First-principles data

| crystal | symmetry | case | method | remark | magnetic moment per atom [μB per atom] | measured |
|---|---|---|---|---|---|---|
| PbAgSm | P6$_{3}$mc | - | HSE06 | - | 1.76 | - |
| Nb$_{2}$Fe$_{2}$O$_{7}$ (010) surface | C2/m | t$_{film}$ = 8.1 Å | MVS | - | 0.73 | - |
| Nb$_{2}$CuO$_{6}$ | P$\bar{1}$ | - | HSE06 | not the ground state | 0.11 | - |
| FeCo4Ni | P3m1 | (11-20) surface, 4.9 Å film | r2SCAN | doubtful: the cells may differ in a second way, such as a distortion that only some of them made, so their differences needn't come from the stated change | 1.91 | - |
| beta-Ni$_{2}$P$_{2}$O$_{7}$ (110) surface | - | t$_{film}$ = 9.9 Å | HSE06 | not the ground state | 0.36 | - |
| VUC$_{2}$ (100) surface | Pnma | t$_{film}$ = 11.0 Å | PBEsol | - | 0.18 | - |
| Rh4NiSi2 | R-3m | (0001) surface, 13.1 Å film | HSE06 | - | 0.27 | - |
| BaCaMn2O5 | P4/mmm, No. 123 | - | PBEsol | not the ground state | 0.86 | - |
| PtCo$_{2}$Ir (11$\bar{2}$0) surface | R$\bar{3}$m | t$_{film}$ = 5.3 Å | PBEsol | - | 1.12 | - |
| PdMn$_{2}$Hf$_{3}$ (110) surface | P4/mmm | t$_{film}$ = 9.0 Å | HSEsol | doubtful: the cells may differ in a second way, such as a distortion that only some of them made, so their differences needn't come from the stated change | 0.94 | - |
| Mn$_{2}$MgCl$_{6}$ | C2/m | - | rVV10 | not the ground state | 1.11 | - |
| CoMn$_{2}$O$_{6}$ | P$\bar{3}$1m | - | r2SCAN | - | 0.78 | - |
| Pd$_{2}$Co$_{3}$Fe (10$\bar{1}$0) surface | P$\bar{3}$m1 | t$_{film}$ = 9.1 Å | HSE06 | - | 1.64 | - |
| MnBr2 | P63mc | sheet, 1 layer | LDA | - | 1.67 | - |
| CuErGe | P6$_{3}$mc | - | PBEsol | - | 0.90 | - |
| IrMnTaTi (110) surface | F$\bar{4}$3m | t$_{film}$ = 4.3 Å | PBEsol | - | 0.00 | - |
| Ni$_{2}$CoFe (11$\bar{2}$0) surface | P$\bar{3}$m1 | t$_{film}$ = 7.4 Å | r2SCAN+rVV10 | - | 1.60 | - |
| Ir$_{3}$Cr (0001) surface | P6$_{3}$/mmc | t$_{film}$ = 4.3 Å | PBEsol | - | 0.00 | - |
| PdNiCu2 | R-3m | (11-20) surface, 7.8 Å film | AM05 | - | 0.10 | - |
| AlNi$_{5}$ (10$\bar{1}$0) surface | P$\bar{6}$2m | t$_{film}$ = 3.7 Å | HISS | - | 0.69 | - |
| Ni$_{3}$Mn (100) surface | I4/mmm | t$_{film}$ = 8.8 Å | HSE06 | - | 1.59 | - |
| Fe$_{4}$ZrHf$_{3}$ (110) surface | P4/mmm | t$_{film}$ = 8.8 Å | PBEsol | - | 0.24 | - |
| Mn$_{3}$N$_{2}$ | - | (101) thin film, ~11 Å thick, outermost Mn replaced by Co | vdW-DF-C09 | - | 0.93 | - |
| Ni$_{4}$Pd$_{4}$Rh | I4/mmm | - | PBEsol | - | 0.60 | - |
| Pd$_{5}$Fe$_{3}$ (110) surface | P4/mmm | t$_{film}$ = 5.7 Å | HSEsol | - | 1.49 | - |
| Ni$_{5}$Pd (11$\bar{2}$0) surface | P$\bar{6}$m2 | t$_{film}$ = 6.3 Å | PBEsol | - | 0.64 | - |
| FeB-type MnB | Pnma | - | PBEsol | - | 0.88 | saturation moment per atom 0.96 μB |
| Co2Pt2NiAl | - | (110) film, about 8 Å thick, with Cu for the outermost Al | PBEsol | - | 0.69 | - |
| Mn2GeI6 | P-31m | - | PBEsol+SOC | not the ground state | 1.11 | - |
| CrPdAs | Pnma | (010) surface, 5.7 Å film | PBEsol | - | 1.03 | - |
| AlZn$_{4}$Ti$_{5}$ (101) surface | P4/mmm | t$_{film}$ = 8.3 Å | PBEsol | - | 0.30 | - |
| Co$_{2}$RhRb$_{2}$S$_{4}$ (110) surface | Fmmm | t$_{film}$ = 4.9 Å | LDA | - | 0.56 | - |